Calculations on a C atom (in C12H34HfN4; bonded to 3 H and N; C-N 1.45 Å) of reacted Hf(NEtMe)4 (turned into C12H34HfN4 (with H2 from the slab, on O)) on α-cristobalite SiO2(101) with 4.9 single silanols per nm² (coverage 0.61 per nm²) with HSE06 ΔSCF on r²SCAN+rVV10 geometries (remark: its lab check passed, but had no case like this; other products may be lower) yield a C 1s BE (vs. E_vac of the adsorbate-free surface, one-point calibration to experiment) of 292.14 eV.